Calculated properties

Q: What does r²SCAN give for crystalline silicon (Fd-3m) with 3.9×10²⁰ cm⁻³ of aluminum impurities occupying 0.781% of the lattice sites (periodic array of neutral dopants, at the undoped r2SCAN lattice) (remark: not checked against measurements)?
A: The theoretical bandgap shift caused solely by the dopants' lattice strain is 0.004 eV.

Q: What does optB88-vdW//rev-vdW-DF2 give for AlH2(EtCp) adsorbed on Al/Ni-terminated NiAl(110) (remark: the same calculation in rev-vdW-DF2 missed its lab check; some starts fell apart, so it may be short-lived)?
A: The adsorption energy, with more negative values meaning stronger binding is -2.17 eV and the formation energy w.r.t. Al(s) + CH4(g) + H2(g) is 5.37 eV.

Task: estimate the HSE result for F on O's site in a stack of amorphous HfO2 between TiN(001) electrodes (2.0 Å from the electrode's outer plane at interface 1, at a site bonded to 2 Hf + 1 Ti, 8.6×10¹³ per cm²) (remark: one site in one model; only its sign was checked against measurements).
Answer: electron barrier shift (positive for an increase in effective work function) -0.15 eV

Q: What does r2SCAN+rVV10 give for a Cl atom (in AlCl2H5HfN3; bonded to Al; accepting 2 H bonds from N) of the adsorbed product of the step Hf-N-H* + AlCl3 → Hf-N-AlCl2* + HCl (earlier: HfCl4 binds at N-H and loses Cl as HCl, then NH3 replaces the grafted group's Cl with NH2, releasing HCl (three times)) on Si3N4(0001) (β phase, NH2: 6.0 nm⁻², NH: 6.0 nm⁻²) (coverage 0.67 per nm²) (remark: the product may have lower forms)?
A: The d_Cl-Al is 2.20 Å, the shortest H···acceptor distance among hydrogen bonds accepted from N is 2.46 Å and the height relative to the topmost heavy atom of the surface before adsorption is 2.7 Å.

Q: What does HSE give for Ca on Hf's site in monoclinic HfO2 in P21/c (net spin 0 μB at charge 0 and 1 μB at charge -1, in a metastable form at charge -1) (remark: one charge is never the lowest (negative U); one vibration describes it poorly; such values missed their lab check)?
A: The effective vibrational energy ħΩ of the charge 0 state along the 0/-1 configuration coordinate is 81 meV, the dimensionless Huang–Rhys coupling constant S for the defect relaxing in charge state -1 from its charge 0 geometry is 95 and the effective vibrational energy ħΩ of the charge -1 state along the 0/-1 configuration coordinate is 42 meV.

Task: estimate the rev-vdW-DF2 result for the ring opening of adsorbed cyclo[BBB] to adsorbed BBB on Mo(321) (remark: not checked against measurements).
Answer: surface reaction energy ΔE, each adsorbate in its own cell -0.25 eV

Q: What does optB88-vdW//rev-vdW-DF2 give for the reaction Al(C2H5)3* → Al(C2H5)2* + C2H5* on Al-terminated θ-CuAl2(001) precovered with 2.2 dmap per nm² (1.83 nm² cell, dmap: 1-dimethylamino-2-propoxide) (remark: the same calculation in rev-vdW-DF2 missed its lab check on clean surfaces' barriers; the layer rearranges into a higher form than its reference, and a lower one may exist)?
A: The transition-state energy relative to the gas-phase reactant is -0.37 eV.

Task: estimate the r2SCAN+rVV10 result for Mg-substituted m-phase Hf0.5Zr0.5O2 (P21/c) with a Mg cation fraction of 3.12% and a compensating O-vacancy fraction of 1.56% (stress-free, one quasi-random Zr16Hf15MgO63 cell) (remark: not checked against measurements).
Answer: VRH bulk modulus 185 GPa and polycrystalline shear modulus in the Hill approximation 95 GPa

Q: What does r2SCAN+rVV10 give for the reaction C2H3O2* + H2O → AcOH + OH* at a full inhibitor layer of acetic acid (bound by AcOH + OH* → C2H3O2* + H2O; 3.4 per nm²) on amorphous WO3 with 4.1 OH per nm² (a model of tungsten's native oxide) (1.46 nm² cell) (remark: this method missed its lab check on layers' densities and losses; a higher saddle may lie on the way; one patch of a glass that a learned potential made)?
A: The saddle-point energy relative to the isolated reactants is 0.86 eV.

Task: estimate the r2SCAN-D4//ωB97X-D3(BJ) result for the gas-phase protolysis Ir(acac)(CO)2 + CH3OH → Ir(CH3O)(CO)2 + Hacac (Hacac: acetylacetone (enol), acac: acetylacetonate) (remark: the same calculation in ωB97M-V missed its lab check on transition metals' reaction enthalpies).
Answer: H(products) − H(reactants) at 298 K 131.8 kJ/mol

Q: What does B2GP-PLYP-D3(BJ)//ωB97X-D3(BJ) give for the reaction GaHCl2(g) + e⁻ → GaCl2⁺(g) + H(g) + 2e⁻ (remark: not checked against measurements)?
A: The thermochemical threshold at 0 K is 11.31 eV.

Task: estimate the r2SCAN+rVV10//rev-vdW-DF2 result for the surface reaction HN(CH3)2_ads → N(CH3)2_ads + H_ads on NiSi(111), Ni/Si termination (remark: the same calculation in rev-vdW-DF2 missed its lab check).
Answer: intrinsic activation energy of the surface step, from the adsorbed reactant 0.89 eV and transition-state energy relative to the gas-phase reactant -0.88 eV

Task: estimate the r²SCAN result for a free-standing 0.83 nm diameter [110] nanowire of Nb in Im-3m (14 atoms per repeat, 300 K, current along the wire) (remark: not checked against measurements; magnetic here, unlike the bulk, perhaps spuriously; functionals differ widely on its moments).
Answer: ballistic Landauer conductance at μ − EF = -0.2 eV 5.09 G₀, ballistic Landauer conductance at μ − EF = -0.1 eV 5.26 G₀, ballistic Landauer conductance at μ − EF = +0.1 eV 5.15 G₀ and ballistic Landauer conductance at μ − EF = +0.2 eV 5.25 G₀

Q: What does CCSD(T)//ωB97X-D3(BJ) give for the dissociative attachment process e + PtOF2 → F⁻ + PtOF in the gas phase (remark: not checked against measurements; a ground state's spin is unsure)?
A: The thermochemical threshold at 0 K is -0.68 eV.

Q: What does r2SCAN on r2SCAN+rVV10 geometries give for a free-standing (01-11) film of 6 cation layers cut from hexagonal (P-3m1) La2O3 (indexed on a 3.9 × 3.9 × 6.1 Å cell, 2×1 cell, with 5 HF taken up on each face per 55 Å² cell) (remark: not checked against measurements; sensitive to the arrangement of H)?
A: The absolute electrostatic potential energy difference between the vacuum regions on either side of the slab is 0.00 eV.

Task: estimate the B2GP-PLYP-D3(BJ)//ωB97X-D3(BJ) result for the gas-phase dissociation EtCpH → C6H7 (SMILES [CH2]C1=CC=CC1) + CH3 (parent molecule: 1-ethylcyclopentadiene) (remark: not checked against measurements; spin-contaminated).
Answer: ΔE_diss(0 K) 2.93 eV

Q: What does PBEsol ΔSCF on r2SCAN+rVV10 geometries give for an O atom (in O2Ru; bonded to Ru) of reacted RuO4 (split into O2Ru (on Ru) and 2 × O (on Ru)) on clean Ru(0001) (coverage 0.99 per nm²) (remark: its lab check passed, but had no case like this; other products may be lower)?
A: The O 1s BE (vs. EF, one-point calibration to experiment) is 529.49 eV.

Q: What does PBE0-D3(BJ)//ωB97X-D3(BJ) give for the gas-phase dissociation CoCl2(NHMe2) → CoCl(NHMe2) + Cl (remark: not checked against measurements)?
A: The ΔE_diss(0 K) is 3.83 eV.

Q: What does r²SCAN give for a pair of substitutional titanium (replacing copper) and interstitial boron atoms in cubic copper in Fm-3m (108-site supercell, 4.09 Å apart, sharing 1 host neighbour, B beside 6 Cu)?
A: The excess relaxation volume of the pair over the two separated defects combined is 0.3 Å³, the maximum host-atom displacement is 0.21 Å, the Bader charge on Ti is 1.38 e, the nearest Ti–Cu separation is 2.54 Å, the displacement of Ti from the ideal lattice site is 0.03 Å and the Bader charge on B is -0.25 e.

Q: What does r2SCAN+rVV10//rev-vdW-DF2 give for the reaction AlH2(Me-amd)* → AlH(Me-amd)* + H* on Rh(111) (Me-amd: N,N'-dimethylacetamidinate) (remark: the same calculation in rev-vdW-DF2 missed its lab check; the path may not begin at the reactant's pose; no saddle was found on the path; the slab's lower magnetic state isn't used)?
A: The Ea,app along the proposed path (gas-phase reactant as reference) is -4.17 eV.

Q: What does r²SCAN give for fcc iridium?
A: The unit-cell edge length a is 3.845 Å.
Experiment gives it a = 3.838 Å (fcc).

Q: What does HSE give for a pair made of P at the N position and a native N interstitial in hexagonal gallium mononitride (in its lowest form at each charge) (remark: not checked against measurements)?
A: The thermodynamic transition level ε(0/-1) relative to the valence band maximum at a hydrostatic volumetric strain of -1.5% is 2.866 eV, the thermodynamic transition level ε(0/-1) relative to the valence band maximum at a hydrostatic volumetric strain of +1.5% is 2.829 eV, the ε(0/-1) − E_VBM at -2% biaxial (001) strain is 2.825 eV, the ε(0/-1) − E_VBM at +2% biaxial (001) strain is 2.668 eV, the CTL (0/-1) from the valence band edge at -1% strain, [100] uniaxial loading, most favourable orientation is 2.829 eV and the CTL (0/-1) from the valence band edge at +1% strain, [100] uniaxial loading, most favourable orientation is 2.820 eV.

Q: What does r2SCAN+rVV10 give for polar orthorhombic (Pca21) Hf0.5Zr0.5O2 with Y on 12.5% of the cation sites and Ta on 12.5% of the cation sites (stress-free, one quasi-random Hf12Zr12Y4Ta4O64 cell)?
A: The effective coordination number of Ta is 6.4, the mean bond length of tantalum atoms is 2.040 Å, the effective coordination number of O is 3.3 and the mean bond length of oxygen atoms is 2.132 Å.

Q: What does r2SCAN-D4//ωB97X-D3(BJ) give for the gas-phase oxidative addition NbCp(CO)3 + NH3 → NbH(NH2)Cp(CO)3 (remark: the same calculation in ωB97M-V missed its lab check on activation energies)?
A: The enthalpy of the singlet transition state relative to the separated reactants at 298 K is 15.5 kJ/mol.